Simulation summary

tetragonal Ti2PbSrO6 (P4/mmm), ε_biax = +2% in the (001) plane, all other strains zero / r2SCAN+rVV10 / mean electron mass: 0.69 m_e
alpha-cristobalite GeO2 (P41212) / rev-vdW-DF2 / mean electron mass: 0.43 m_e
tetragonal TiZrSn2O6 (P4mm) / LDA (remark: doubtful) / mean electron mass: 0.89 m_e
CaCo2Se4 (Fd-3m) / TASK / mean electron mass: 0.62 m_e
GeSSe, two-dimensional structure, isotropic in-plane strain of +3% / PBEsol (remark: doubtful: the gap is so narrow that the bands may be inverted) / mean electron mass: 0.27 m_e
orthorhombic MoW3O12 (Pmm2), uniaxial strain ∥ [010]: +1.2% / PBE (remark: doubtful) / mean electron mass: 0.24 m_e
monoclinic Al2GaP3 (Cc), under biaxial strain of +1.2% in the (010) plane / LDA (remark: doubtful) / mean electron mass: 0.35 m_e
SnPtS4 (P2/m) / r2SCAN / mean electron mass: 0.48 m_e
rhombohedral GaAlIn2O6 (R3), 9 GPa / PBEsol / mean electron mass: 0.25 m_e
cubic HfCaO3 (Pm-3m), at the lattice parameters of CaTiO3 / rev-vdW-DF2 / mean electron mass: 0.45 m_e
orthorhombic CaSrPI (Pmm2) / PBEsol / mean electron mass: 0.31 m_e
α-WO3 (P4/ncc) / revTPSS (remark: doubtful) / mean electron mass: 0.25 m_e; vs experiment: WO3 (P21/c): electron mass 0.9 m_e (298 K, approximate value)
tetragonal TaScO4 (I-4m2), uniaxial strain ∥ [100]: +3% / GLLB-SC / mean electron mass: 0.66 m_e
HfWO5 (Pmc21) / WC / mean electron mass: 1.64 m_e
RbGaF4 (I-4m2) / revPBE / mean electron mass: 0.72 m_e
cubic Cs2IBr (Fm-3m) / RPBE / mean electron mass: 0.31 m_e
monoclinic Li2N2S3O3 (C2), under uniaxial strain of +2% in the [100] direction, other dimensions fixed / r2SCAN / mean electron mass: 2.07 m_e
orthorhombic AlIn2N3 (Immm) / PBEsol / mean electron mass: 0.14 m_e
rhombohedral InSc3N4 (R-3m), under biaxial strain of +1.6% in the (0001) plane / PBEsol / mean electron mass: 0.44 m_e
tetragonal BiNaS2 (I4_1/amd), under biaxial strain of +1% in the (001) plane / PBEsol / mean electron mass: 0.15 m_e
trigonal ZnHgSeTe (P3m1) / mBJ / mean electron mass: 0.09 m_e
rhombohedral AlScO3 (R32), 2 GPa / revPBE (remark: doubtful) / mean electron mass: 1.92 m_e
cubic TiZnLa2O6 (Fm-3m) / r2SCAN / mean electron mass: 0.62 m_e
beta-WSi2, under biaxial strain of -4.5% in the (0001) plane / PBE / mean electron mass: 0.34 m_e